[r2SCAN+U+rVV10 shifted to the HSE06 gap] VLiCs2Cl6 in P-3m1, trigonal: photon energy at which the direct absorption coefficient reaches 1 μm⁻¹ = 4.09 eV, calculated absorption onset relative to the band gap = 0.95 eV, photon energy at which the direct absorption coefficient reaches 10 μm⁻¹ = 4.34 eV, optical absorption coefficient for vertical transitions at a wavelength of 589 nm = 0.00 per μm, ideal PCE at 0.5 μm absorber thickness (direct transitions only) = 0.3 %
[HSE06] AlNa2RbH6 in R3, rhombohedral: calculated band-gap energy = 3.67 eV
[r2SCAN+rVV10] NbOCl2 in C2/m: dNN(Nb–O) = 1.92 Å, dNN(Nb–Cl) = 2.43 Å
[HSE06] CdRa2PoO6 in Fm-3m, cubic: calculated band-gap energy = 0.78 eV
[r2SCAN] IrRuSc4 in P4/mmm, tetragonal: net magnetization = 0.02 μB per atom
[r2SCAN] Ba6AuZn2N in P21/c: mean Ba Bader volume = 35.4 Å^3, mean Au Bader volume = 42.7 Å^3, mean Zn Bader volume = 54.0 Å^3, mean N Bader volume = 20.8 Å^3
[r2SCAN] Y2IrPdIn4 in Amm2: volume-normalized absorption cross section of a small nanosphere in water (400–700 nm) = 16 μm²/μm³, volume-normalized absorption cross section of a small nanosphere in water (700–1350 nm) = 6.0 μm²/μm³
[r2SCAN+rVV10] Cs3BAs2 in C2/c, monoclinic: mean Cs Bader volume = 40.4 Å^3, mean B Bader volume = 15.7 Å^3, mean As Bader volume = 45.0 Å^3
[HSE06] CoB2O4 (cobalt metaborate) in C2/c, monoclinic: calculated smallest valence-to-conduction band separation at the same k-point = 4.28 eV
[r2SCAN] Cd7(HPO4)2(PO4)2(SeO3)2 in P21/c: mean net atomic charge of Cd from Bader analysis = 1.42 e, mean net atomic charge of H from Bader analysis = 0.67 e, mean net atomic charge of P from Bader analysis = 3.87 e, mean net atomic charge of Se from Bader analysis = 2.09 e, mean net atomic charge of O from Bader analysis = -1.41 e
[r2SCAN+rVV10] Pt5NiSe12 in C2/m, monoclinic: formation enthalpy = -0.41 eV per atom
[r2SCAN] PdIrNi6 in P4/mmm, tetragonal: G-modulus = 101 GPa, Young's modulus = 263 GPa, Poisson coefficient = 0.30, ρ_calc = 11.5 g/cm³, bulk modulus (K) = 222 GPa, A^U = 0.72
[r2SCAN] RuMgSc in Cmcm, orthorhombic: 3d orbital population per Sc atom (occupied states) = 1.9, occupied Sc 3d band center relative to the Fermi level = -1.77 eV, 4d orbital population per Ru atom (occupied states) = 7.8, occupied Ru 4d band center relative to the Fermi level = -1.69 eV
[r2SCAN] Zn17HfCa in R3m, rhombohedral: worst-axis ρ0λ = 21.6 ×10⁻¹⁶ Ω m²
[r2SCAN] In2Zr6N in Fm-3m, cubic: dNN(Zr–N) = 2.27 Å, dNN(Zr–In) = 3.18 Å
[HSE06 with spin–orbit coupling] BiSbTe3 in P2/m, monoclinic: minimum electron effective mass m*e,min over all directions = 0.10 m_e, electron effective mass along the heaviest direction = 0.98 m_e, conduction-band density-of-states effective mass = 0.29 m_e, effective conduction band density of states (300 K) = 3.9e+18 per cm³, effective mass of a hole (m*h) = 0.15 m_e, hole effective mass along the lightest direction = 0.12 m_e; vs experimental value: BiSbTe3 (R-3m): hole mass 0.14 m_e (single crystal, cyclotron mass, field normal to sample surface, p-type metallic sample, Shubnikov-de Haas oscillations)
[r2SCAN] InNi2Te in Pbcm, orthorhombic: nickel 3d density of states at the Fermi energy per eV per nickel atom = 0.70, indium 5s density of states at the Fermi energy per eV per indium atom = 0.071, indium 5p density of states at the Fermi energy per eV per indium atom = 0.29, tellurium 5s density of states at the Fermi energy per eV per tellurium atom = 0.056, tellurium 5p density of states at the Fermi energy per eV per tellurium atom = 0.49
[r2SCAN] Mn5Co in P4/mmm: cell volume per atom = 13.7 Å³/atom
[r2SCAN] SnNi14V in P4/mmm, tetragonal: mean net atomic charge of V from Bader analysis = 1.13 e, mean net atomic charge of Ni from Bader analysis = -0.12 e, mean net atomic charge of Sn from Bader analysis = 0.61 e
[r2SCAN] Al2PdLi in Fm-3m, cubic: unscreened free-carrier plasma energy ħω_p = 7.27 eV, position of the lowest plasmon resonance = 2.00 eV, width Δ(ħω) of the transparency band above the plasmon = 0.00 eV, Q_LSP (−ε′/ε″) at 633 nm = 0.34, αs (opaque sample) = 34 %, VLT (10 nm film) = 61 %
[r2SCAN shifted to the HSE06 gap] Rb2NaAgF6 in Fm-3m: static index of refraction (electronic only) = 1.62, ion-clamped dielectric constant = 2.61, index of refraction at 589 nm = 1.67, νd = 12, photon energy at which the direct absorption coefficient reaches 1 μm⁻¹ = 2.92 eV, calculated absorption onset relative to the band gap = 0.08 eV
[r2SCAN] Sr2Pd2Sn3 in C2/m: ε2^inter(0.5 eV) = 58, ε2^inter(0.75 eV) = 41, ε2^inter(1 eV) = 24, ε2^inter(1.25 eV) = 24, ε2^inter(1.5 eV) = 20, ε2^inter(2 eV) = 16
[r2SCAN] Co5WSc2B2 in P4/mbm, tetragonal: intraband plasma frequency = 2.54 eV, Fermi velocity vF (rms) = 2.94 ×10⁵ m/s, ρλ = 24.3 ×10⁻¹⁶ Ω m², smallest principal plasma frequency = 1.68 eV, maximum Drude plasma frequency = 3.71 eV, ρ × λ (best axis) = 12.2 ×10⁻¹⁶ Ω m²
[r2SCAN+rVV10] PaTl3Sb3S8 in R-3m, rhombohedral: DOS(EF) (with SOC) = 0.24 per eV per atom